Compound, Symmetry, Case, Theory, Remark, Result
a-SiO2 with 4.1 surface OH sites per nm², -, "band of the O-H stretch of OH bonded to Si (2 modes per cell) at the reacting site before the step O-H* + Si(nPr)(OMe)3 → O-Si(OMe)3* + C3H8, 1.5 nm² surface cell", DFT-PBEsol, "not checked against measurements; one small patch, and a learned potential made the glass; rough, from few k-points", IR intensity per cell summed over both in-plane directions 160 km/mol
ZB AlN containing 4.17% strontium and 4.17% zirconium (cation basis), -, "no applied stress, one SQS realization with cell contents Al44Sr2Zr2N48", r2SCAN+rVV10, -, effective CN of Al 4.0; average bond length of Al 1.900 angstrom; effective CN of Zr 4.0; average bond length of Zr 2.057 angstrom; effective CN of Sr 4.0; average bond length of Sr 2.327 angstrom
(100)-oriented HfF4 surface, -, "ligand transfer F* + Ga(CH3)3 → CH3* + GaF(CH3)2, which hands CH3 to a top Hf atom (originally bonded to 6 F), 1.52 nm² supercell", r2SCAN+rVV10, -, "d_C-Hf (new bond, product) 2.16 angstrom"
fluorinated monoclinic HfO2(-111) with a surface F density of 18.3 × 10¹⁴ cm⁻², -, "surface F atom (bonded to Hf, and to Hf of the adsorbate; 0.5 Å above the adsorbate-free surface's top heavy atom) beside intact adsorbed HfCp(NMe2)3, coverage 0.76 × 10¹⁴ cm⁻²", r2SCAN ΔSCF on r2SCAN+rVV10 geometries, "its lab check passed, but had no case like this; the surface is metastable, as it has a lower form; a bond of the surface opens", BE(F 1s) relative to E_vac of the surface prior to adsorption (single-line experimental calibration) 692.66 eV
w-AlN, -, "O–Y defect pair (ON–YAl), charge +1, atom: O with 3 Al at 1.89 to 1.92 Å and 1 Y at 2.19 Å, part of the defect", HSE06 ΔSCF on r2SCAN geometries, such values missed their lab check, O 1s core-level binding energy shift relative to substitutional O on the N site in charge state +1 -0.37 eV
HCOOH adsorbate on Ru(10-15) predosed with 2.2 tmm per square nanometre, -, "1.35 nm² cell, tmm: trimethylenemethane", RPBE//rev-vdW-DF2, the same calculation in rev-vdW-DF2 missed its lab check on clean surfaces; the layer rearranges into a lower form than its reference; an adsorbed state may be short-lived; the search may have missed a lower arrangement of the layer, adsorption energy E_ads (negative = bound) -0.38 eV; coverage-induced change in adsorption energy from the clean surface (positive if weaker) 0.14 eV
ZnO (space group P63mc) doped with 1.2×10²¹ cm⁻³ As (2.78% of the Zn sublattice), -, "neutral dopant array, unrelaxed cell (undoped r2SCAN lattice), site symmetry m, SOC off", HSE06 on r2SCAN geometries, "this method missed its lab check; another form is close in energy, and other methods may prefer it", "calculated energy gap change due to doping, between the band edges of host character 0.118 eV"
HfZrO4, Pc, "F–Ti defect pair (FO–TiHf), polar orthorhombic phase, Hf and Zr in alternate (001) planes, charge -1, spin 1, on the O site with 2 Hf and 1 Zr at a mean 2.11 Å, about C1 symmetry, nucleus: Ti with 6 O at 2.16 to 2.40 Å and 1 F at 2.19 Å, part of the defect and with the most spin", DFT-HSE06, -, spin-up minus spin-down electron count in the atom's Voronoi cell 1.650 electrons; s-orbital spin population in the atom's PAW sphere 0.007 electrons; PAW-sphere p spin population of the atom 0.010 electrons; integrated d spin density inside the atomic PAW sphere 1.558 electrons
Br–Si(100)(2×1) with one Si–Br bond per dimer atom, -, "C atom (in CH3; bonded to 3 H, and to Si of the surface) of reacted AlMe3 (split into C2H6AlBr (with Br from the slab, with no bond to the surface) and CH3 (on Si)), coverage 0.85 × 10¹⁴ cm⁻²", r2SCAN ΔSCF on r2SCAN+rVV10 geometries, "its lab check passed, but had no case like this; other products may be lower", BE(C 1s) relative to E_vac of the surface prior to adsorption (single-line experimental calibration) 289.04 eV
SiO2 film on (1-100)-oriented 4H-SiC, -, O atom (bonded to 1 C at 1.44 Å and 1 Si at 1.62 Å with an angle of 122°; 2.6 Å from the defect's centre; 1.0 Å into the amorphous SiO2 from the interface) at a Si dangling bond (backed by three C) (charge 0; spin moment 1 μB; 0.4 Å into the 4H-SiC from the interface) in a stack, r2SCAN ΔSCF on HSE06 geometries, atoms' shifts narrowly missed their lab check; one small model of the interface; the mean of any spin-split line, O 1s core-level shift relative to the same atom in the defect-free structure -0.12 eV
amorphous Al2O3 with an areal OH density of 7.2 groups/nm², -, "reaction O-H* + WF6 → O-WF5* + HF (first ligand exchange), 1.11 nm² supercell", ωB97M-V//r2SCAN+rVV10, not checked against measurements; one patch of a glass that a learned potential made, "reaction energy for the lowest-energy site found, between separated reactants and separated products -1.04 eV"
gas-phase adduct of Nb(CH3O)2Cl3 with CH3OH preceding protonolysis to Nb(CH3O)3Cl2 and HCl, -, 2S+1 = 1, PW6B95-D3(BJ)//ωB97X-D3(BJ), not checked against measurements, "H(298 K) − ΣH(free reactants, 298 K) -72.2 kJ mol⁻¹"
amorphous HfO2 on amorphous In3GaZn2O8, -, Zn atom (bonded to 5 O at 2.02 to 2.29 Å; 2.4 Å from the defect's centre; 0.6 Å into the amorphous In3GaZn2O8 from the interface) at an O vacancy with added H (charge +3; 1.1 Å into the amorphous In3GaZn2O8 from the interface) in a stack, HSE06 ΔSCF, atoms' shifts narrowly missed their lab check; one small model of the interface; includes a wider rearrangement of the stack; atoms move off their sites; the passivant doesn't stay bonded at the defect, Zn 2p core-level shift with respect to the mean binding energy in the interior of a-In3GaZn2O8 without the defect 0.97 eV
"TiO2(101) (anatase, clean surface)", -, "C atom (bonded to 2 C and N) of intact adsorbed aniline, coverage 0.86 × 10¹⁴ cm⁻²", PBEsol ΔSCF on r2SCAN+rVV10 geometries, not checked against measurements, shift in carbon 1s binding energy from that of carbon bonded to nitrogen and 2 carbon atoms in aniline vapour -0.11 eV
(100)-oriented orthorhombic Hf0.5Zr0.5O2 on amorphous SiO2, -, "O vacancy (charge +2; 4.5 Å into the orthorhombic Hf0.5Zr0.5O2 from the interface; nearest its centre are O at 2.1 Å, O at 2.3 Å and Zr at 2.3 Å) in a stack", PBEsol on HSE06 geometries, atoms' shifts narrowly missed their lab check; one small model of the interface; the alloy is an ordered stand-in, "initial-state shift in the 1s binding energy of one oxygen atom caused by the defect centered 2.1 Å away 0.14 eV; initial-state shift in the 1s binding energy of one oxygen atom caused by the defect centered 2.3 Å away 0.50 eV; initial-state shift in the 3d binding energy of one zirconium atom caused by the defect centered 2.3 Å away 0.35 eV; initial-state shift in the 4f binding energy of one hafnium atom caused by the defect centered 2.4 Å away -0.04 eV; initial-state shift in the 4f binding energy of one hafnium atom caused by the defect centered 2.5 Å away 0.19 eV; defect-induced O 1s core-level binding energy shift (initial-state approximation, mean of 2 atoms at 2.6 Å from the defect centre) 0.33 eV"
PbSnSeTe monolayer of the SnS structure type whose top side carries Sn and Se and whose bottom side carries Pb and Te, -, "with the polar displacement along the diagonal, on its own relaxed lattice", DFT-r2SCAN, not checked against measurements, energy referenced to the polar state 28.51 meV per 4-atom cell
the reaction Ir(C2H4)2(Cp)* → Ir(cyclo[CCHCHCHCH])(C2H4)2* + H* on Ir(111) precovered with 1.2 (Cp) per nm², -, 1.61 nm² cell, harmonic transition-state theory on r2SCAN+rVV10//rev-vdW-DF2, "the same calculation in rev-vdW-DF2 missed its lab check on clean surfaces' barriers; any barrier to entering the layer is left out; may be too fast, as any rise to the separated fragments isn't counted", "log10(reaction probability per collision from the gas) at 300 °C, site blocking by the layer ignored 0.0"
Sc(N(CH3)2)3 adsorbed on Al/Sc-terminated Al3Sc(111) precovered with 3.4 CH3CH(CH2)CH3 per nm², -, supercell area of 2.03 nm², rev-vdW-DF2, "a rough estimate, and no saddle; the path's top lies elsewhere", "ΔE_pen of the molecule through the layer, relative to the free gas-phase molecule 0.69 eV"
amorphous oxide of In and Zn in the atomic ratio 5:1, -, "O atom (bonded to 4 In; 2.80 Å from the defect) at interstitial H (charge +1; as a hydroxyl; nearest metals Zn at 2.4 Å, In at 2.6 Å, In at 2.7 Å, In at 2.8 Å and Zn at 2.8 Å)", LAK on r2SCAN geometries, such values missed their lab check; a learned potential made the glass, ¹⁷O quadrupole coupling constant (C_Q) 3.63 MHz
"aqueous Sc-O scission with H2O2 as the etching species (no O-O cleavage, ScF2(H2O)-OSc(OH)2(H2O) cluster for Sc2O3)", -, "3 added explicit waters, c(etchant) = 1 mol/L, via initial addition of the new group to the metal", r2SCAN-D4/SMD//B3LYP-D4, "this method missed its lab check; includes the metal's uptake of water; the metal may hold too few waters; forms with a further bridge, which can be much lower, were left out", ΔG(separated reactants → product complex) at 25 °C -78.6 kJ mol⁻¹
amorphous indium tungsten oxide (In:W = 14:1 in atomic ratio) with interstitial hydrogen, -, "charge: -1, H–In bond: 1.72 Å, nearest O to H: 2.53 Å", DFT-r2SCAN, a learned potential made the glass; this method's wavenumbers just missed their lab check, harmonic ν_max of H 1756 cm^-1; Bader charge on H -0.31 e
cubic GaAs, -, "O–H defect pair (O_As–H_i), total magnetic moment 0 μB for q = +2 and 1 μB for q = +1", DD-r2SCAN, one charge is never the lowest (negative U); such values missed their lab check, vertical emission energy for radiative electron capture at charge state +2 0.30 eV; E_abs for hole photoemission to the valence band from q = +2 (vertical) 1.04 eV
GeSe2 in the amorphous state, -, "reaction Se-Se + CH3OH → Se-OCH3 + H-Se of one molecule with one Se-Se bond, at one 2.36 Å bond picked for a low transition state, with the attacked Se bonded to 1 Ge and 1 Se, and the leaving Se to 1 Se and 1 Ge at an angle of 101° to the bond", r2SCAN+rVV10, not checked against measurements; a learned potential made the glass, initial-state energy (molecule next to the bond) referenced to the free gas and the bare glass -0.39 eV
cubic Ga7AlAs8, F-43m, "F-for-As substitution (FAs), ordered-alloy host, Wyckoff position 16e, coordinated by 1 Al and 3 Ga (mean bond length 2.45 Å)", DFT-r2SCAN, -, distance between F and its nearest neighbor Al in the +2 charge state 1.74 angstrom; off-center displacement of F (charge state +2) 0.64 angstrom; distance between F and its nearest neighbor Al in the 0 charge state 1.79 angstrom; off-center displacement of F (charge state 0) 1.20 angstrom